First-principles data

[r²SCAN] zinc sulfide (F-43m), hexagonal stacking band of 4 layers on (111), two-interface total (remark: not checked against measurements): planar fault energy = 25.4 mJ/m², unrelaxed fault energy = 26.2 mJ/m²
[rev-vdW-DF2] aniline adsorbed on Co(0001), with a full layer of H in fcc hollows, molecular adsorption, coverage 1.19 nm⁻² (remark: not checked against measurements): adsorption energy, defined as E(adsorbate/surface) − E(surface) − E(free adsorbate) = -0.63 eV
[RPBE on r2SCAN+rVV10 geometries] lone cobalt atom on a free-standing one-layer 1T-PtS2 membrane with one missing S atom in the top face (remark: not checked against measurements; assumes that the spin changes freely): permeation barrier through the sheet from the upper side, relative to the adsorption site where the atom lands = 2.09 eV, through-sheet diffusion barrier from below, starting at the landing site = 1.68 eV
[CCSD(T)//ωB97X-D3(BJ)] gaseous MoH(CO)4, name: tetracarbonylhydridomolybdenum (remark: not checked against measurements): ionization energy without geometry relaxation = 7.92 eV, adiabatic ionization potential = 7.22 eV, EA_v = 2.14 eV, adiabatic electron affinity (EA_a) = 3.03 eV, vertical detachment energy of the anion = 3.36 eV
[HSE] cubic gallium antimonide, gallium-site phosphorus (PGa) (remark: an unsure finite-size correction; a charge may not be stable; spin-orbit coupling matters here, and is left out): ε(2+/1+) − Ev = 0.20 eV, Ec − ε(2+/1+) = 0.68 eV
[LAK on r2SCAN geometries] amorphous oxide with a metal composition of In:Ga:Zn = 1:3:2, Zn atom (bonded to 4 O at 1.92 to 2.01 Å), non-defective cell, melt-quench realization 4 (remark: such values missed their lab check; a learned potential made the glass): ⁶⁷Zn NQCC (C_Q) = 15.1 MHz
[HISS] beta-silicon nitride (P63/m), interstitial carbon atom (C_i), spin state with total moment 1 μB for defect charge +3 and 0 μB for defect charge +2, metastable form of the defect at charge +2 (remark: such values missed their lab check): full width at half maximum of the emission band at 0 K for electron capture at charge +3 = 0.77 eV
[rev-vdW-DF2//r2SCAN+rVV10] Si0.5Ge0.5(100)-(2×1), with one H on each dimer atom, after adsorbing 2.4 HCl per nm², reaction HCl(g) → HCl(surface, split or whole), 1.23 nm² cell (remark: r2SCAN+rVV10 missed its lab check on metals; a rebuilt layer, which a real surface needn't reach; one random arrangement of the alloy): mean ΔE_rxn from zero up to this coverage = -0.81 eV, incremental reaction energy, averaged from 1.6 per nm² up to this coverage = -0.63 eV
[r2SCAN+rVV10] SiMe2(NMe2)2 adsorbed on bare Mo(110), molecular adsorption, coverage 0.89 nm⁻² (remark: at best metastable, as a reacted form is lower in r2SCAN+rVV10): shortest interfacial N-Mo bond, adsorbate N to substrate Mo = 2.39 Å, largest Si-N bond length change upon adsorption = 0.078 Å, largest C-N bond length change upon adsorption = 0.044 Å, largest Si-C bond length change upon adsorption = -0.013 Å
[r²SCAN] Cu (Fm-3m), Al-F pair (Al on Cu's site and F on Cu's site), 108-site supercell, 4.05 Å apart, on lattice sites 3.57 Å apart, sharing no host neighbours: closest F-Cu contact = 2.22 Å, displacement of F from the ideal lattice site = 0.49 Å
[LAK ΔSCF on r2SCAN geometries] amorphous Al2O3 capacitor with W(110) electrodes and 6.2 excess O atoms per nm², Al atom (bonded to 3 O at 1.76 to 1.79 Å and 1 W at 2.81 Å; 3.3 Å from the defect's centre; 2.6 Å into the amorphous Al2O3 from the electrode's outer plane) at Cl on O's site (1.8 Å into the amorphous Al2O3 from the electrode's outer plane) in a stack (remark: atoms' shifts narrowly missed their lab check; one small model of the interface; the stack has a lower, rebuilt form; includes a wider rearrangement of the stack; atoms move off their sites; the shift's zero is unsure by a few tenths of an eV; the frozen core made Al's shifts 12% off in test molecules): Al 2p binding energy minus its average over sites 3 to 5.5 Å from the metal in amorphous Al2O3 without the defect = -2.06 eV
[r²SCAN] non-polar orthorhombic (Pbcn) HfO2 with Al on 6.25% of the cation sites, Sc on 6.25% of the cation sites and compensating vacancies on 3.12% of the O sites, stress-free, one quasi-random Hf28Al2Sc2O62 cell (remark: not checked against measurements): shortest pseudocubic lattice parameter = 4.906 Å, intermediate axis length of the pseudocubic unit cell = 5.189 Å, longest edge of the pseudocubic cell = 5.674 Å